First-principles data

B2AsN (P-4m2) was studied in GFN1-xTB (tight binding), where its enthalpy of mixing ΔH_mix from the F-43m end members BN and BAs equals 631.8 meV/atom.